DFT results

At the PET-OMat-S (machine-learned potential) level, zirconium disilicide (space group P6_422, No. 181) (keeping the TaSi2 lattice) shows a compression modulus of 202 GPa.

At the PBEsol level, Ta4CrFe3 (space group P4/mmm, No. 123) shows a unit cell dimension a of 3.038 angstrom, a unit-cell edge length c of 12.09 angstrom, a mass density of 14.04 g/cc and an average distance from each atom to its closest neighbor of 2.617 angstrom.

According to r²SCAN, Au3Ni5 (space group I-4m2, No. 119) (ferromagnetic configuration) has a theoretical bandgap of 0.0 eV.

At the LDA level, CdBe2ZnS4 (space group P3m1, No. 156) shows a volume of 17 Å3/atom.

According to r²SCAN, HgCdTe2 (space group P6_3mc, No. 186) has a volume of 35 Å3/atom.

At the r²SCAN level, Ni2AgRu4 (space group Imm2, No. 44) shows a mass density of 11.22 g/cc, an average distance from each atom to its closest neighbor of 2.563 angstrom, a unit cell dimension a of 2.693 angstrom, a unit-cell edge length b of 3.658 angstrom, a unit-cell edge length c of 18.92 angstrom and a ⟨d⟩ from the Ru site to its 12 NNs of 2.648 angstrom.

At the PET-OMat-S (machine-learned potential) level, Fe6AlGaSi4 (space group P6/mmm, No. 191) shows a C44 of 78.53 GPa, a Poisson's ratio from the Hill-averaged bulk and shear moduli of 0.257, a polycrystalline longitudinal sound velocity of 7.410 km/s, a polycrystalline shear wave velocity of 4.238 km/s and a θ_D from elastic constants of 589.0 K.

According to HSE06, MgSc2HfO (space group P4/mmm, No. 123) has an average DOS within approximately ±0.2 eV of the Fermi level of 0.472 states/eV per atom.

At the MACE-MPA-0 (machine-learned potential) level, Mn5InAl4 (space group P4/mmm, No. 123) shows a ΔE_f of -0.2 eV per atom.

According to r²SCAN, NaLi2AcP2 (space group P-3m1, No. 164) (uniaxial [0001] strain of +1.6%, laterally clamped) has an onset energy of strong light absorption (abs. coeff. 10/μm) of 1.821 eV, a reflectance at 589 nm of 32.16 %, an optical constant n at 589 nm of 3.446, an optical extinction coefficient at a wavelength of 589 nm of 0.742, an optical constant n at 193 nm of 1.328 and an optical extinction coefficient at a wavelength of 193 nm of 2.404.

At the HSE06+D3(BJ) level, CuOI (space group Pna2_1, No. 33) shows a theoretical direct band gap of 0.281 eV.

At the AM05 level, ZrAu3 (space group Pmmn, No. 59) shows a theoretical bandgap of 0.0 eV.

At the PBEsol level, Re5Al (space group Cmmm, No. 65) shows a frequency of the lowest Γ-point optical mode (negative values denote imaginary frequencies) of 66.35 cm-1.

According to rVV10, C6H5ClN2 (space group P-1, No. 2) (P = 2 GPa) has a frequency of the lowest Γ-point optical mode (negative values denote imaginary frequencies) of 47.11 cm-1.

According to r²SCAN, Mn3FePt2 (space group P4/mmm, No. 123) (keeping the Mn3FeNi2 lattice) (remark: doubtful: the run may have ended in a false, metastable or unconverged electronic or spin state) has a net magnetization of 1.4 μB per atom.

At the HSE06 level, CaZnSi (space group P6_3/mmc, No. 194) (biaxially strained by -2.25% in the (0001) plane, cell otherwise fixed) shows an average DOS within approximately ±0.2 eV of the Fermi level of 0.132 states/eV per atom.